layer of adsorbed AlCl on aluminum-terminated NiAl (100), simulation cell of 1.0 nm² in the surface plane by r²SCAN+rVV10//rev-vdW-DF2 (remark: not checked against measurements; at best metastable in rev-vdW-DF2; a forced packing, past saturation) => average chemisorption or physisorption energy per adsorbate at 12.1 per nm², negative if bound -1.96 eV